crystal, symmetry, theory, formation energy per atom [eV/atom]
yttrium hafnium boride (YHf2B6), P6/mmm, PET-OMat-S (machine-learned potential), -0.9